First-principles data

r²SCAN+rVV10 predicts that the etch step (*O)3Si(OH) + HF(g) → (*O)2SiF(OH) + *OH (HF breaking the Si-O back bond) on a-SiO₂ with a free-OH surface coverage of 1.4 groups/nm² (reacting Si initially has O nearest neighbors at 1.62, 1.63, 1.65 and 1.66 Å and loses its bond to the one at 1.66 Å, 1.45 nm² cell) (remark: one patch of a glass that a learned potential made; one site of one small amorphous model; the surface is metastable, as it has a lower form) has a change in the slab's outward dipole per simulation cell from the unreacted surface to the products before desorption of 0.04 e Å.
r²SCAN+rVV10 predicts that the etch step (*N)2(*NH)SiF + HF(g) → (*N)2SiF2···*NH2 (HF adding across the Si-N back bond (to *NH); biaxially strained by -2%) on β-Si₃N₄(0001) (NH₂: 6.0 nm⁻², NH: 6.0 nm⁻²) (lateral cell size: 1.44 nm²) has a change in the slab's outward dipole per simulation cell from the unreacted surface to the products before desorption of -0.15 e Å.
r²SCAN+rVV10 gives the etch step *Al + *OH + HBr(g) → *Al-Br + H2O(g) (HBr turning OH into H2O) on AlN(101̄0) with coadsorbed OH (one on each surface Al) and H (one on each surface N) (lateral cell size: 0.93 nm²) (remark: the saddle covers only a later part of the step; the surface is metastable, as it has a lower form) a change in surface-normal dipole per cell at the TS vs. the pre-reaction surface (outward positive) of -0.06 e Å.
r²SCAN+rVV10 gives the etch step (*O)(*Si)(*SiH)SiF + HF(g) + H2O(g) → (*O)(*SiH)SiF2 + *SiH + H2O(g) (HF breaking the Si-Si back bond, with H2O as the proton's relay; O inserted in one of its back bonds) on (100) silicon with a 2×1 dimer reconstruction and every dimer atom singly H-terminated (lateral cell size: 1.18 nm²) a post-reaction outward dipole of the simulation cell minus that of the pre-reaction surface (any gas-phase product excluded) of -0.06 e Å.
r²SCAN+rVV10 gives the etch step (*Ge)2(*GeH)Si(OH) + HBr(g) → (*Ge)2(*GeH)SiBr + H2O(g) (HBr replacing OH) on dimerized Si₀.₅Ge₀.₅(100) with OH at the Si end and H at the Ge end of each dimer, on alternating sides of the row (Si site with initial bond lengths Si-O 1.66 Å and Si-Ge 2.39, 2.39, 2.46 Å, breaking the 1.66 Å bond, 1.22 nm² cell) (remark: one random arrangement of the alloy) a change in surface-normal dipole per cell at the TS vs. the pre-reaction surface (outward positive) of -0.18 e Å, a Hirshfeld (stockholder) charge of the reacting silicon atom in the activated complex of 0.15 e, a Hirshfeld (stockholder) charge of the reacting oxygen atom in the activated complex of -0.14 e, a Hirshfeld (stockholder) charge of the reacting bromine atom in the activated complex of -0.21 e, a Hirshfeld (stockholder) charge of the reacting hydrogen atom in the activated complex of 0.15 e and a post-reaction outward dipole of the simulation cell minus that of the pre-reaction surface (any gas-phase product excluded) of -0.12 e Å.
r²SCAN+rVV10 predicts that the etch step (*Ge)2(*GeH)GeF + HF(g) → (*Ge)(*GeH)GeF2 + *GeH (HF breaking the Ge-Ge back bond) on (100) germanium with a 2×1 dimer reconstruction and every dimer atom singly H-terminated (lateral cell size: 1.28 nm²) has a change in surface-normal dipole per cell at the TS vs. the pre-reaction surface (outward positive) of -0.04 e Å, a Hirshfeld (stockholder) charge of the reacting fluorine atom in the activated complex of -0.14 e, a Hirshfeld (stockholder) charge of the reacting hydrogen atom in the activated complex of 0.05 e and a change in the slab's outward dipole per simulation cell from the unreacted surface to the products before desorption of -0.16 e Å.